Computed values

## cubic carbon [Fd-3m], substitutional Mo dopant, charge 0, spin 1, about Td symmetry, nucleus: Mo with 12 C at 1.86 to 2.59 Å, part of the defect and with the most spin
r2SCAN on HSE06 geometries results
remark: not checked against measurements
quadrupole coupling eQVzz/h of ⁹⁵Mo: 0.00 MHz

## bixbyite In2O3 [Ia-3], Mo on In's site next to interstitial O, charge 0, spin 1/2, on the In site with 6 O at a mean 2.19 Å, about C1 symmetry, nucleus: Mo with 7 O at 1.80 to 2.38 Å, part of the defect and with the most spin
DFT-HSE06 results
remark: not checked against measurements
quadrupole coupling eQVzz/h of ⁹⁵Mo: -9.54 MHz
field-gradient asymmetry η: 0.50

## α-aluminium oxide, Mo incorporated on the Al sublattice, charge 0, spin 3/2, about C3 symmetry, nucleus: Mo with 6 O at 2.03 to 2.08 Å, part of the defect and with the most spin
DFT-HSE06 results
remark: not checked against measurements
quadrupole coupling eQVzz/h of ⁹⁵Mo: -0.64 MHz
field-gradient asymmetry η: 0.00